First-principles data

When Bi<sub>2</sub>Sb<sub>2</sub>Te<sub>3</sub>Se<sub>3</sub> in R3m, No. 160 is calculated with hybrid DFT (HSE06), the assured electron density-of-states effective mass (HSE06) is 0.43 mₑ, the minimum vertical separation between the two lowest conduction bands near the CBM (HSE06, up to 5 eV) is 0.10 eV and the HSE06 electron effective mass averaged in the layer plane is 0.15 mₑ.
When barium holmium tantalate in I4/m, No. 87 is calculated with hybrid DFT (HSE06) (remark: without spin-orbit coupling), the assured electron density-of-states effective mass (HSE06) is 1.83 mₑ and the minimum vertical separation between the two lowest conduction bands near the CBM (HSE06, up to 5 eV) is 0.00 eV.
When CaHgO<sub>2</sub> in R-3m, No. 166 is calculated with hybrid DFT (HSE06), the assured electron density-of-states effective mass (HSE06) is 2.46 mₑ and the minimum vertical separation between the two lowest conduction bands near the CBM (HSE06, up to 5 eV) is 2.60 eV.